Calculated properties

According to BLYP, the (100) surface of Sc2In2GaN5 in C2/m (18.4 Å film) (remark: doubtful: it includes the strain energy of another functional's geometry) has a surface energy of 1.9 J m-2.

At the DFT (LDA) level, Ti4GeN3 in P63/mmc shows a N(E) within ~0.4 eV of EF of 0.468 states/eV per atom.

According to BLYP, Zr2CrTi2Mn in Cmcm has a N(E) within ~0.4 eV of EF of 1.121 states/eV per atom.

At the DFT (PBEsol) level, Cr3Rh7 in C2/m, monoclinic (remark: not the ground state; without LO-TO splitting) shows a highest-frequency Γ mode without LO–TO splitting of 254 cm⁻¹.

At the hybrid DFT (HSE06) level, neutral V_Sc (next to 4 Pt and 4 Ru) in Sc3Ru2Pt in P-3m1, trigonal (36 atoms per supercell, pure elements as reference) (remark: doubtful: it includes the strain energy of another functional's geometry) shows a defect formation enthalpy ΔHf of 5.1 eV.

According to DFT (PBEsol), neutral Ge_Si (site 1 of 4) in Si8C7Ge in Amm2, orthorhombic (32 atoms per supercell, pure elements as reference) has a defect formation enthalpy ΔHf of 0.9 eV.

At the DFT (PBEsol) level, Zr_Sr (9-fold site) in Sr5MgZn2 in Fmmm, orthorhombic (1 out of 20) shows a N(E) within ~0.4 eV of EF of 1.101 states/eV per atom.

According to hybrid DFT (HSE06), the (001) surface plane of orthorhombic yttrium nickelate (thickness t = 5.1 Å) has a maximum spin magnetic moment on a single atom of 0.930 Bohr magnetons.

At the r2SCAN+SOC level, neutral V_Sn in Sc5Sn3 in P63/mcm, hexagonal (simulation box of 32 atoms) shows a N(E) within ~0.4 eV of EF of 0.780 states/eV per atom.

According to HLE17, neutral H_i in HfWMo2Si8 in Cmmm, orthorhombic (simulation box of 24 atoms) has a N(E) within ~0.4 eV of EF of 0.223 states/eV per atom.

At the hybrid DFT (HSE06) level, neutral V_Zn (site 3 of 4) in CaMg3Zn8 in Cm, monoclinic (36 atoms per supercell, pure elements as reference) (remark: doubtful: it includes the strain energy of another functional's geometry) shows a defect formation enthalpy ΔHf of 0.6 eV.

At the DFT (r2SCAN) level, neutral V_Au (site 2 of 3) in Sr2Au4AgSn3 in P-4m2, tetragonal (simulation box of 30 atoms) shows a mean radial shift ⟨Δr⟩ of the defect's first neighbours (negative if inward) of -0.125 angstrom and a maximum host-atom displacement Δr_max of 0.127 angstrom.

At the DFT (r2SCAN) level, the (010) surface plane of TaRh2 in Cmmm, orthorhombic (thickness t = 17.9 Å) shows a N(E) within ~0.2 eV of EF of 0.508 states/eV per atom.

At the MS1 level, the (110) surface plane of NbW in P4/nmm, tetragonal (thickness t = 11.2 Å) shows an E_vac − EF of 3.8 eV.

At the DFT (PBEsol) level, the (11-20) surface plane of BaRhBiO6 in P312, trigonal (thickness t = 8.1 Å) shows a surface energy of 0.6 J m-2.

According to BLYP, Cd_Na in CsNaSe in P4/nmm, tetragonal (1 out of 8) has a calculated widest band gap in the vicinity of the Fermi level of 1.625 eV and a calculated HOMO-LUMO energy gap ΔEHL of 0.000 eV.